DFT results

With PBE, we obtain for ferroelectric lithium tantalate (#161) (under uniaxial strain of +1.5% in the [11-20] direction, other dimensions fixed) an energy relative to the unstrained structure of 1.599 meV atom⁻¹ and a σ (uniaxial, tension positive) of 3.132 GPa. With rev-vdW-DF2, we obtain for GeBi2Sb2Te7 (#164) (under uniaxial strain of -4.5% in the [11-20] direction, other dimensions fixed) an energy relative to the unstrained structure of 17.52 meV atom⁻¹ and a σ (uniaxial, tension positive) of -3.968 GPa. With SevenNet-0 (machine-learned potential), we obtain for Mg2PBr (#160) (biaxial ε_∥ = -2%, (11-20) plane) an energy relative to the unstrained structure of 2.562 meV atom⁻¹ and an average of the two in-plane principal stresses (tension taken as positive) of -0.810 GPa. Calculations on W2Mo2S5Se3 (#8) (under +4.5% shear between [001] and [010]) with PET-MAD-S 1.6+D3(BJ) (machine-learned potential) yield an energy relative to the unstrained structure of 10.25 meV atom⁻¹ and a shear stress τ of 3.823 GPa. Calculations on brookite titanium dioxide (#61) (uniaxial strain ε = -3% along [010]) with GFN1-xTB (tight binding) yield an energy relative to the unstrained structure of 5.028 meV atom⁻¹ and a σ (uniaxial, tension positive) of -5.502 GPa. With rev-vdW-DF2, we obtain for WMoO6 (Amm2) (+3% biaxial strain in the (001) plane, other dimensions held) an energy relative to the unstrained structure of 30.35 meV atom⁻¹ and an average of the two in-plane principal stresses (tension taken as positive) of 12.49 GPa. With PET-OMAD-S (machine-learned potential), we obtain for zirconium monoarsenide (#225) (biaxial ε_∥ = +1%, (001) plane) an energy relative to the unstrained structure of 3.794 meV atom⁻¹ and an average of the two in-plane principal stresses (tension taken as positive) of 3.017 GPa. Calculations on Gd2GeSi (#38) (biaxial ε_∥ = -0.8%, (001) plane) with PET-OMat-S (machine-learned potential) yield an energy relative to the unstrained structure of 1.578 meV atom⁻¹ and an average of the two in-plane principal stresses (tension taken as positive) of -1.366 GPa. Calculations on dicopper tin trisulfide (#9) (biaxial ε_∥ = -2.4%, (001) plane) with SevenNet-0 (machine-learned potential) yield an energy relative to the unstrained structure of 6.900 meV atom⁻¹ and an average of the two in-plane principal stresses (tension taken as positive) of -2.283 GPa. Calculations on 2H-PbI2 (P-3m1) (-0.75% biaxial strain in the (0001) plane) with PET-OMat-S+D3(BJ) (machine-learned potential) yield an energy relative to the unstrained structure of 0.366 meV atom⁻¹ and an average of the two in-plane principal stresses (tension taken as positive) of -0.190 GPa. With PBEsol, we obtain for InGaAsSb (Pmm2) (+1.2% biaxial strain in the (100) plane) an energy relative to the unstrained structure of 2.765 meV atom⁻¹ and an average of the two in-plane principal stresses (tension taken as positive) of 1.289 GPa. With PET-MAD-S 1.6 (machine-learned potential), we obtain for IrPd2NiGe2 (#115) (uniaxial strain ε = +1.6% along [001]) an energy relative to the unstrained structure of 2.763 meV atom⁻¹ and a σ (uniaxial, tension positive) of 3.677 GPa. With PET-OMAD-S+D3(BJ) (machine-learned potential), we obtain for Be3ZnO4 (#38) (under +3.6% shear between [001] and [010]) an energy relative to the unstrained structure of 1.422 meV atom⁻¹ and a shear stress τ of 1.635 GPa. With PET-OMAD-S+D3(BJ) (machine-learned potential), we obtain for GeSi3O8 (#65) (biaxial ε_∥ = -0.8%, (001) plane) an energy relative to the unstrained structure of 1.630 meV atom⁻¹ and an average of the two in-plane principal stresses (tension taken as positive) of -4.115 GPa. With PBEsol, we obtain for NaLi7O4 (Cm) (+1% biaxial strain in the (010) plane, other dimensions held) an energy relative to the unstrained structure of 0.709 meV atom⁻¹ and an average of the two in-plane principal stresses (tension taken as positive) of 1.516 GPa. With MEAM (force field), we obtain for titanium nitride (#194) (uniaxial strain ε = +2% along [11-20]) an energy relative to the unstrained structure of 7.618 meV atom⁻¹ and a σ (uniaxial, tension positive) of 12.28 GPa. Calculations on CsCl-type LuIr (biaxial ε_∥ = +1%, (001) plane) with PBEsol yield an energy relative to the unstrained structure of 2.649 meV atom⁻¹ and an average of the two in-plane principal stresses (tension taken as positive) of 2.499 GPa. Calculations on In5AlAs6 (#8) (uniaxial strain ε = +3% along [100]) with PET-OMat-S (machine-learned potential) yield an energy relative to the unstrained structure of 6.312 meV atom⁻¹ and a σ (uniaxial, tension positive) of 2.308 GPa. Calculations on Pb2HfZrO6 (I4mm) (+1% biaxial strain in the (110) plane) with r²SCAN yield an energy relative to the unstrained structure of 2.156 meV atom⁻¹ and an average of the two in-plane principal stresses (tension taken as positive) of 2.595 GPa. With PET-OMat-S (machine-learned potential), we obtain for Si2CGe (I-42d) (+1.5% biaxial strain in the (100) plane) an energy relative to the unstrained structure of 4.940 meV atom⁻¹ and an average of the two in-plane principal stresses (tension taken as positive) of 3.432 GPa. With optB88-vdW, we obtain for InGa2AlSe6 (#146) (uniaxial strain ε = -3% along [0001]) an energy relative to the unstrained structure of 5.506 meV atom⁻¹ and a σ (uniaxial, tension positive) of -2.480 GPa. With MACE-MPA-0 (machine-learned potential), we obtain for Ga5AsSb4 (#119) (biaxial ε_∥ = +2%, (110) plane) an energy relative to the unstrained structure of 4.610 meV atom⁻¹ and an average of the two in-plane principal stresses (tension taken as positive) of 1.279 GPa. Calculations on Y2GeMoS8 (#119) (biaxial ε_∥ = -2%, (001) plane) with PET-OMat-S (machine-learned potential) yield an energy relative to the unstrained structure of 5.342 meV atom⁻¹ and an average of the two in-plane principal stresses (tension taken as positive) of -1.801 GPa. Calculations on Ba2TiSnO6 (#123) (uniaxial strain ε = -1% along [001]) with r²SCAN yield an energy relative to the unstrained structure of 1.186 meV atom⁻¹ and a σ (uniaxial, tension positive) of -2.576 GPa.